DFT results

AlAuNb (space group P6̄m2), neutral vacant Nb site (VNb), simulation box of 36 atoms
functional: PBEsol
D(E) averaged from about 0.4 eV below to about 0.4 eV above EF: 0.601 states/eV per atom